La2IrAu3Al4 in C222, Ag_Au (4-fold site), 1 in 9; vdW-DF-C09; electronic density of states near the Fermi level (within about 0.4 eV): 0.585 states/eV per atom
Y6BiAs2S3 in P-1, neutral S vacancy (site 2 of 2), 36-atom cell; r2SCAN; average nearest-neighbor outward relaxation at the defect site: 0.047 angstrom; displacement d_max of the most displaced host atom: 0.082 angstrom
NbWRuCo5 in Pmm2, W_Ru (q = 0), 32-atom cell; PBEsol; electronic density of states near the Fermi level (within about 0.4 eV): 0.922 states/eV per atom
Hf2TiCN2 in P-3m1, Zr_Hf, 1 in 8; PBEsol; energy of substitution: 0.20 eV
TiMo2SiC4 in P3m1; r2SCAN+SOC (remark: doubtful: it includes the strain energy of another functional's geometry); formation energy per atom: 0.08 eV per atom
RbNa2H3(100) surface in Immm, 7.6 Å film; N12-SX; ionization energy: 4.37 eV
K3F2Br(100) surface in Immm, 4.3 Å film; HSEsol; conduction band minimum below the vacuum level: 0.91 eV
Ir5Ge7 in I4mm, Ge_Ir (q = 0) (10-fold site), 36-atom cell; rev-vdW-DF2; electronic density of states near the Fermi level (within about 0.4 eV): 0.231 states/eV per atom
stannite Cu2CdSnSe4 in I-42m, Ni_Sn, 1 in 4; PBEsol (remark: doubtful); energy of substitution: 1.19 eV
Hg3Zn5S5Se3 in P3m1; r2SCANh; calculated largest gap near EF: 0.720 eV; calculated energy gap between occupied and unoccupied states: 0.720 eV
Cs2TeO2F4 in C2/m; HSE12s; calculated Eg: 5.66 eV
KTaO3 in R-3, (10-11) surface, 13.6 Å film; r2SCAN; ionization energy: 6.22 eV
Cu2HgSiSSe3 in Cm; PBEsol (remark: doubtful: the gap is so narrow that the bands may be crossed or inverted); calculated Eg: 0.12 eV
TlIn3ZrTe4 in P-1; r2SCAN (remark: doubtful: the gap is so narrow that the bands may be inverted); electron effective mass: 0.47 mₑ
Mg2SnSiP4(100) surface in I-4, 14.5 Å film; TASK; ionization energy: 5.05 eV
FeCo3Al2 in P4/mmm, Cu substituting for Co (8-fold site), 1 in 12; PBEsol; total spin magnetic moment of the cell: 21.38 μB; largest atomic spin magnetic moment: 2.824 μB
Ti3CN2(001) surface in P4/nmm, 12.7 Å film; PBEsol+DMFT; largest long-lived d-shell local moment in the paramagnetic state: 0.090 μB; maximum instantaneous local moment of a d shell: 1.456 μB; quasiparticle mass enhancement: 1.159
CsSrCaO6I in R3; SevenNet-0 (machine-learned potential); formation energy per atom: -1.75 eV per atom
In5SbTe9 in P31m; r2SCAN+D3(BJ); D_calc: 6.353 g/cm^3; mean distance to the closest neighbouring atom: 2.903 angstrom; unit-cell edge length a: 7.354 angstrom; lattice parameter c: 10.29 angstrom; average distance between Sb and its 6 nearest neighbours: 3.068 angstrom; average distance between In and its 6 nearest neighbours: 3.011 angstrom
Pb5Sn2Se7 in Immm; HSE06; calculated largest gap near EF: 0.324 eV; calculated energy gap between occupied and unoccupied states: 0.324 eV
NbAu2 in P6/mmm, Si substituting for Au, 1 in 18; r2SCAN (remark: doubtful); energy of substitution: 0.71 eV
ZrAuZn4 in P6/mmm, Zn_Zr (q = 0), 36-atom cell; v2-sregTM; electronic density of states near the Fermi level (within about 0.4 eV): 0.354 states/eV per atom
W2Mo3S6Se4 in Cm; MACE-MPA-0+D3(BJ) (machine-learned potential); B0: 71 GPa
TiTaW in P3m1, (11-20) surface, 4.5 Å film; HSE12s; vacuum work function: 4.63 eV
In3Ga3AlSb7 in P1, neutral Al-on-In antisite (site 1 of 3), 28-atom cell, from the pure elements; HSE06; energy of formation: -0.11 eV
Sn6B3O9BrCl2 in R3; DD-r2SCANH; calculated Eg: 4.22 eV
CoPTe(100) surface in Pmn21, 7.2 Å film; HSE06 (remark: doubtful); calculated minimum direct band gap: 0.533 eV
InAlPSb in Pmm2, Cd_In (site 3 of 3), 1 in 6; DD-r2SCANH; calculated largest gap near EF: 0.549 eV; calculated energy gap between occupied and unoccupied states: 0.000 eV
RhPoBr in C2/m, 2D sheet, 3 layers; HSE12; calculated Eg: 1.83 eV
Ti4Fe5Al(110) surface in P4/mmm, 6.2 Å film; PBEsol; surface energy: 2.84 J/m²
TaNb2MoS8 in Pmm2, neutral Mo-on-Nb antisite (site 2 of 2), 24-atom cell, from the pure elements; SevenNet-l3i5 (machine-learned potential) (remark: doubtful: it includes the strain energy of another functional's geometry); energy of formation: 0.32 eV
Pd5Ag2Au in Cmmm; HSE06; volume: 15.9 Å^3/atom